| Crystal | Case | Theory | Remark | Gallium-69 contact hyperfine constant [MHz] | Ga-69 dipolar hyperfine constant A$_{dip}$ (A∥ = A$_{iso}$ + 2A_dip) [MHz] |
|---|---|---|---|---|---|
| gallium nitride (GaN) | F$_{i}$–As$_{N}$, charge 0, spin 1/2, about Cs symmetry, nucleus: Ga with 3 N at 1.93 to 1.94 Å and 1 As at 2.30 Å, 2.3 Å from the atom with the most spin, mean of 2 alike | DD-PBE0 on HSE06 geometries | this charge is never the stable one; the isotropic part lacks core polarization | -13.6 | 2.25 |